DFT results

| compound | space group | theory | largest principal plasma frequency [eV] | plasma frequency spread Δωp (max − min) [eV] |
|---|---|---|---|---|
| Zn12Y | I4/mmm, no. 139 | r2SCAN+rVV10 | 7.16 | 2.02 |
| Cu6BaP2 | P4/mmm, no. 123 | r2SCAN+rVV10 | 4.84 | 1.13 |